Simulation summary

optPBE-vdW predicts that C$_{20}$H$_8$N$_2$S$_4$ (P2$_1$, No. 4) (at 3 gigapascals) has a theoretical band gap of 1.60 eV.
rev-vdW-DF2 predicts that TiNb$_3$Se$_8$ (P-3m1, No. 164) (keeping the TiNb$_3$S$_8$ lattice) has a theoretical band gap of 0.00 eV.
AM05 gives MnTiSb$_2$ (P-3m1, No. 164) (keeping the MnHfSb$_2$ lattice) a theoretical band gap of 0.00 eV.
DFT (r2SCAN) predicts that BeAs$_2$ (P2$_1$/c, No. 14) (at 5 gigapascals) has a theoretical band gap of 0.96 eV.
DFT (r2SCAN) predicts that Fe$_2$PtAu$_3$Ir$_2$ (Pmmm, No. 47) has a theoretical band gap of 0.00 eV.
hybrid DFT (HSE06) gives rhombohedral BiAlO$_3$ (R3c, No. 161) (uniaxial strain ε = -2.4% along [11-20]) a theoretical band gap of 4.03 eV.
In the lab, YN (Fm-3m) shows a band gap of 1.5 eV. revTPSS gives rock-salt YN (Fm-3m) (remark: doubtful: the gap is so narrow that the bands may be crossed or inverted) a theoretical band gap of 0.14 eV.
hybrid DFT (HSE06) predicts that Ti3SnO8 (P2) (+1.5% uniaxial strain along [100], other dimensions held) has a theoretical band gap of 3.94 eV.